We ran optB86b-vdW on monolayer PtS2 on a polar monolayer of CuBiP2S6 (√3×√3 on 1×1 cells, rotated by 30°, the polar layer strained to fit, the polar layer's dipole towards PtS2, which lies on its side with the Cu) (remark: not checked against measurements) and found that its CB offset of PtS2 measured from the polar layer's CB edge is -0.792 eV and its PtS2 conduction band edge position versus the vacuum level outside the polar layer's bottom surface is -4.845 eV.